We ran PBEsol+DMFT on MnFePt2Ni4 in C222 and found that its calculated VBM–CBM gap is 0.00 eV.
When GeSeSn4Te4 in I4mm, tetragonal is calculated with r2SCAN meta-GGA (remark: doubtful: the cells may differ in a second way, such as a distortion that only some of them made, so their differences needn't come from the stated change; without LO-TO splitting), the ω_max(Γ) is 159 1/cm.
When Br2CsK in R-3m, rhombohedral (at 3 GPa) is calculated with DFT-LDA (remark: without LO-TO splitting), the ω_max(Γ) is 163 1/cm.
We ran DFT (PBEsol) on AsCaCdPSr in Cmc2_1, orthorhombic and found that its transverse wave speed cT in a polycrystalline solid is 2.689 km s⁻¹ and its θD^el is 303.7 K.